DFT results

- gas-phase reaction of copper N,N'-dimethylacetamidinate, Cu(Me-amd), with CH3 to form Cu(CH3NC(CH3)NCH2) and CH4, Me-amd: N,N'-dimethylacetamidinate: ωB97X-D3(BJ) Cu Hirshfeld charge (first product) 0.34 e, C-H bond length in the second product (bond formed by the reaction) 1.10 angstrom, MBO of the newly formed C–H bond in product 2 1.00, Hirshfeld (stockholder) charge on the second product's C atom -0.17 e